[HSE03] ordered Zr0.5Ti0.5N (I41/amd): density of states within about 0.4 eV of the Fermi level = 0.370 states/eV per atom
[r2SCAN+SOC] Ba4AgZn3 (Pmm2): density of states within about 0.4 eV of the Fermi level = 0.917 states/eV per atom
[r²SCAN] ScCoGa3 (Pm-3m), neutral Co vacancy defect, supercell size: 30 atoms: density of states within about 0.4 eV of the Fermi level = 0.445 states/eV per atom
[HSE06] Nb3VGa2C2 (P3m1): density of states within about 0.4 eV of the Fermi level = 0.346 states/eV per atom
[vdW-DF2] Sr2In2Bi2As (C2/m): density of states within about 0.4 eV of the Fermi level = 0.343 states/eV per atom
[r²SCAN] Zr3SnTe8 (P63mc): density of states within about 0.4 eV of the Fermi level = 0.335 states/eV per atom
[PBEsol] Sr2PdNiAs4 (Pm) (remark: doubtful: the average over energy may be far from the value at the Fermi level itself, and can even change the other way): density of states within about 0.4 eV of the Fermi level = 0.395 states/eV per atom
[r²SCAN] Zr4InSiC2 (P-6m2), neutral In vacancy defect, supercell size: 32 atoms: density of states within about 0.4 eV of the Fermi level = 0.416 states/eV per atom
[PBEsol] Co2FeAl (Fm-3m), Ag-for-Co substitution, with 12.5% silver: density of states within about 0.4 eV of the Fermi level = 0.600 states/eV per atom, net spin moment of the cell = 19.6 μB, largest spin moment on one atom = 2.763 μB
[LDA] Fe2Co3Pt5 (P4/mmm): density of states within about 0.4 eV of the Fermi level = 1.202 states/eV per atom, spin polarisation near the Fermi level = -39.38 %, largest spin moment on one atom = 2.752 μB
[PBEsol] Ru6NiCu2Al5 (P4mm), Fe substituting for Ru (site 3 of 6), 8.33% Fe: density of states within about 0.4 eV of the Fermi level = 0.946 states/eV per atom, spin polarisation near the Fermi level = -6.35 %, net spin moment of the cell = 1.942 μB, largest spin moment on one atom = 1.168 μB
[HSE06] Sc2MnNi2 (C2/m), Pt substituting for Ni, 1 in 12: density of states within about 0.4 eV of the Fermi level = 0.478 states/eV per atom, net spin moment of the cell = 0.023 μB, largest spin moment on one atom = 4.055 μB